PbCdSTe (R3m) by MACE-MPA-0 (machine-learned potential) (remark: without LO-TO splitting) -> highest-frequency Γ mode without LO–TO splitting 228 1/cm
NbAg$_{5}$ intermetallic (P4/mmm) by MACE-MPA-0 (machine-learned potential) (remark: without LO-TO splitting) -> highest-frequency Γ mode without LO–TO splitting 157 1/cm
C$_{10}$H$_{2}$I$_{2}$O$_{2}$S$_{2}$ (P2$_{1}$/c) by CHGNet 0.3.0+D3(BJ) (machine-learned potential) (remark: without LO-TO splitting) -> highest-frequency Γ mode without LO–TO splitting 3273 1/cm
Ga2AlAs3 (I-4m2), +2.4% biaxial strain in the (001) plane, other dimensions held by r2SCAN (remark: without LO-TO splitting) -> highest-frequency Γ mode without LO–TO splitting 361 1/cm